First-principles data

[DD-r²SCAN] wurtzite AlN [P63mc], Na on Al's site, in its lowest form at each charge (remark: not checked against measurements): V_rel (q = -1, E_F = VBM) = 9.7 Å^3, relaxation volume ΔV_rel of the -1 charge state, Fermi energy at the conduction band edge = 2.6 Å^3, slope of defect formation energy vs. (001) biaxial tensile strain, charge state -1, Fermi level at VBM = -320 meV/%, strain derivative of the defect formation energy for uniaxial stress along [100] (tensile strain positive), charge state -1, E_F at the VBM, minimum over defect orientations = -127 meV/%, maximum strain derivative of the defect formation energy over orientations, uniaxial tension along [100], charge state -1, Fermi level at the VBM = -107 meV/%
[r2SCAN] theta-tantalum(III) nitride [#187], Ge dopant on a Ta site (remark: not checked against measurements): defect relaxation volume = 0.9 Å^3, strain derivative of the formation energy under tensile biaxial strain in the (001) plane = 45 meV/%, strain derivative of the defect formation energy under uniaxial tension along [100] = 16 meV/%
[r2SCAN] fluorite-type CoSi2 [Fm-3m], As on Si's site (remark: not checked against measurements): defect relaxation volume = 2.8 Å^3, strain derivative of the formation energy under tensile biaxial strain in the (001) plane = -28 meV/%, strain derivative of the defect formation energy under uniaxial tension along [100] = -9 meV/%
[r2SCAN] Au [Fm-3m], interstitial O: ΔV_rel, 216-site supercell = 15.6 Å^3, distance from the point-defect atom to the closest gold atom = 2.14 Å, net atomic charge of the O defect atom from Bader analysis = -0.89 e
[r2SCAN] cobalt monosilicide [#198], Ni dopant on a Co site: ΔV_rel, 216-site supercell = 0.7 Å^3, distance from the point-defect atom to the closest silicon atom = 2.32 Å, net atomic charge of the Ni defect atom from Bader analysis = -0.42 e
[HSEsol] indium gallium zinc oxide [#10], complex formed by Zn on the Ga site and a Sn dopant on an In site, with its cations ordered, in its lowest form at each charge (remark: not checked against measurements): defect relaxation volume for q = 0 = 1.1 Å^3, slope of the defect formation energy versus biaxial strain in the (001) plane (tensile positive) for charge state 0 = 20 meV/%, strain coefficient of the formation energy for uniaxial stress along [100], tension positive, charge state q = 0 = 15 meV/%
[r2SCAN] Al3Y [P63/mmc], Y on Al's site: ΔV_rel, 96-site supercell = 15.7 Å^3, Bader net charge of the yttrium atom in the antisite defect = 1.13 e
[DD-r²SCAN] β-gallium sesquioxide, Hg dopant on a Ga site, in its lowest form at each charge (remark: not checked against measurements): defect relaxation volume for q = 0 = 10.9 Å^3
[DD-r²SCAN] polar orthorhombic hafnium(IV) oxide [#29], complex formed by a C dopant on an O site and a C dopant on an O site, in its lowest form at each charge (remark: not checked against measurements): V_rel (q = +1, E_F = VBM) = 7.3 Å^3, relaxation volume ΔV_rel of the +1 charge state, Fermi energy at the conduction band edge = 9.1 Å^3
[PBEsol] face-centered cubic aluminium, substitutional Sb dopant (remark: this method missed its lab check): defect relaxation volume = 12.4 Å^3, strain derivative of the formation energy under tensile biaxial strain in the (111) plane = -71 meV/%, strain derivative of the defect formation energy under uniaxial tension along [100] = -19 meV/%
[RPBE] face-centered cubic platinum, B at an interstitial site, in the lowest form on its migration path (remark: the same calculation in PBEsol missed its lab check): defect relaxation volume = 9.6 Å^3
[r2SCAN] Ru2Al3 [#139], off-center F on the Al site, the 4e Al site: ΔV_rel, 245-site supercell = -1.0 Å^3, distance from the point-defect atom to the closest aluminum atom = 2.02 Å, off-center displacement of the F defect atom = 0.93 Å, net atomic charge of the F defect atom from Bader analysis = -0.93 e
[RPBE] rock-salt ZrN [Fm-3m], Ru on Zr's site (remark: not checked against measurements): defect relaxation volume = -3.7 Å^3, strain derivative of the formation energy under tensile biaxial strain in the (001) plane = 86 meV/%, strain derivative of the defect formation energy under uniaxial tension along [100] = 35 meV/%
[PBEsol] hexagonal lanthanum sesquioxide, complex formed by an O monovacancy and a N dopant on an O site, in the lowest form on its migration path (remark: a rival form or path lies close; not checked against measurements): V_rel (q = -1, E_F = VBM) = 8.9 Å^3, relaxation volume ΔV_rel of the -1 charge state, Fermi energy at the conduction band edge = 8.6 Å^3
[r2SCAN] zinc blende gallium monoarsenide, Cu dopant on a Ga site, in its lowest form at each charge: V_rel (q = -2, E_F = VBM) = -4.3 Å^3, relaxation volume ΔV_rel of the -2 charge state, Fermi energy at the conduction band edge = -39.8 Å^3, slope of defect formation energy vs. (001) biaxial tensile strain, charge state -2, Fermi level at VBM = 22 meV/%, ∂E_form/∂ε for [110] uniaxial loading with free lateral relaxation, tensile strain positive, charge -2, Fermi energy at the VBM = 11 meV/%
[HSE06] cuprite (red copper oxide), Zn dopant on a Cu site, in its lowest form at each charge (remark: not checked against measurements): V_rel (q = +1, E_F = VBM) = 3.0 Å^3, relaxation volume ΔV_rel of the +1 charge state, Fermi energy at the conduction band edge = 6.8 Å^3, slope of defect formation energy vs. (001) biaxial tensile strain, charge state +1, Fermi level at VBM = -6 meV/%, strain derivative of the defect formation energy for uniaxial stress along [110] (tensile strain positive), charge state +1, E_F at the VBM, minimum over defect orientations = -8 meV/%, maximum strain derivative of the defect formation energy over orientations, uniaxial tension along [110], charge state +1, Fermi level at the VBM = 4 meV/%
[PBEsol] CaF2-type nickel disilicide, Sn dopant on a Si site (remark: not checked against measurements): defect relaxation volume = 10.8 Å^3, strain derivative of the formation energy under tensile biaxial strain in the (001) plane = -62 meV/%, strain derivative of the defect formation energy under uniaxial tension along [100] = -18 meV/%
[HSEsol] hafnon (hafnium(IV) silicate), Si monovacancy, in its lowest form at each charge (remark: the same atoms are lower as another defect; not checked against measurements): defect relaxation volume for q = 0 = 3.5 Å^3
[PBEsol] C54 titanium disilicide [#70], Pd dopant on a Ti site (remark: not checked against measurements): defect relaxation volume = -0.9 Å^3, strain derivative of the formation energy under tensile biaxial strain in the (001) plane = 23 meV/%, strain derivative of the defect formation energy under uniaxial tension along [100] = 30 meV/%
[r2SCAN] pentatungsten trisilicide [#140], W on the Si site, site of multiplicity 4 and symmetry 422: ΔV_rel, 128-site supercell = 8.6 Å^3, Bader net charge of the tungsten atom in the antisite defect = -0.13 e
[r2SCAN] disilicon dinitride oxide [#36], complex formed by a N monovacancy and O on the N site, in its lowest form at each charge (remark: not checked against measurements): defect relaxation volume for q = 0 = -2.2 Å^3, slope of the defect formation energy versus biaxial strain in the (001) plane (tensile positive) for charge state 0 = -116 meV/%, strain coefficient of the formation energy for uniaxial stress along [100], tension positive, charge state q = 0 = -17 meV/%
[HSE06] θ-aluminum(III) oxide, complex formed by H at an interstitial site and an Al monovacancy, in its lowest form at each charge (remark: not checked against measurements): V_rel (q = -2, E_F = VBM) = -1.5 Å^3, relaxation volume ΔV_rel of the -2 charge state, Fermi energy at the conduction band edge = -16.0 Å^3, slope of defect formation energy vs. (001) biaxial tensile strain, charge state -2, Fermi level at VBM = 212 meV/%, ∂E_form/∂ε for [100] uniaxial loading with free lateral relaxation, tensile strain positive, charge -2, Fermi energy at the VBM = -38 meV/%
[PBEsol] bcc columbium, H at an interstitial site, in the lowest form on its migration path (remark: this method missed its lab check): defect relaxation volume = 3.1 Å^3
[PBEsol] alpha-cobalt metal, substitutional Ni dopant (remark: the same calculation in RPBE missed its lab check): defect relaxation volume = 0.0 Å^3, strain derivative of the formation energy under tensile biaxial strain in the (001) plane = -5 meV/%, strain derivative of the defect formation energy under uniaxial tension along [100] = -1 meV/%